First-principles data

We ran r2SCAN on C on N's site next to Si on B's site in BN (F-43m) (charge 0, atom: Si with 1 C at 1.69 Å and 3 N at 1.70 Å, part of the defect) and found that its Bader charge of Si (ground state) is 3.01 e.

When the band of the bend of SiH bonded to three Si (6 modes per cell) at the reacting site before the step Si-H* + Hf(NEt2)4 → Si-Hf(NEt2)3* + HNEt2 on Si(100)-(2×1), with one H on each dimer atom (1.2 nm² cell) is calculated with r2SCAN+rVV10, the harmonic wavenumber of the band's lowest mode is 600 cm-1 and the harmonic wavenumber of the band's highest mode is 634 cm-1.

When the oxidative addition Rh(CH2CHCH2)(CO)(g) + N2H4(g) → Rh(CH2CHCH2)(NH2)2(CO)(g) is calculated with ωB97M-V//ωB97X-D3(BJ) (remark: this method missed its lab check on activation energies; spin-contaminated), the activation enthalpy at 298 K (from separated reactants, singlet path) is 73.2 kJ/mol.

We ran PBEsol + Kubo-Greenwood on a random distribution of cobalt vacancies in Co2Si (Pnma, No. 62) (9% Co-site defects, equivalent to 6.2 in every 100 lattice sites, spins initialized ferromagnetically, lattice vibrations neglected, direction-averaged) (remark: may be somewhat high, as the method gives the perfect crystal a resistivity too; unreliable and perhaps mostly an artifact, as the method gives even the perfect crystal a sizable resistivity; the host has few or slow carriers, so it may be off severalfold; any ferromagnetism of this host is weak, and may not be real) and found that its residual resistivity of one spin channel alone (spin parallel to the starting moments) is 260 μΩ cm and its residual resistivity of one spin channel alone (spin antiparallel to the starting moments) is 310 μΩ cm.